First-principles data

the aqueous cleavage of the Si-H bond in Si(SiH3)2(OH)-H (Si cluster model) by HF with H3O⁺ (3 extra explicit H2O, [preassociated etchant] = 1 M, associative alternative to the lowest-energy path found) was studied in DLPNO-CCSD(T)/CBS//B3LYP-D4 plus ωB97M-V/SMD solvation (remark: this method missed its lab check), where its effective activation Gibbs energy at 25 °C (maximum rise above the lowest preceding minimum, reactants included) equals 80.8 kJ/mol.

Within RPBE//rev-vdW-DF2, HI adsorbed on Ru(0001) precovered with 3.1 Me-amd per nm² (1.59 nm² cell, Me-amd: N,N'-dimethylacetamidinate) (remark: the same calculation in rev-vdW-DF2 missed its lab check on clean surfaces) is found to have an adsorption energy E_ads (negative = bound) of 0.18 eV.